## In6AlP3As4 [R3m], at 3 GPa
r²SCAN results
relative volume change: -3.509 %

## hexagonal W2MoSe6 [P-6m2, #187], at a pressure of 1.5 GPa
r²SCAN+D3(BJ) results
relative volume change: -3.190 %

## SrMg2InGe [I4mm], at 1.5 GPa
r²SCAN results
relative volume change: -3.058 %

## chalcopyrite CuInS2 [I-42d, #122], at a pressure of 3 GPa
HSE06 results
relative volume change: -4.112 %

## In3Ga5Se5S3 [P3m1], at 1 GPa
HSE06+D3 results
relative volume change: -3.750 %

## trigonal TiSn3SSe7 [P3m1, #156], at a pressure of 1 GPa
r²SCAN+D3(BJ) results
relative volume change: -3.149 %

## rhombohedral Sc3C2 [R-3m, #166], at a pressure of 10 GPa
r²SCAN results
relative volume change: -10.50 %

## trigonal Pt3Pd2Cu [P-3m1, #164], at a pressure of 3 GPa
r²SCAN results
relative volume change: -1.290 %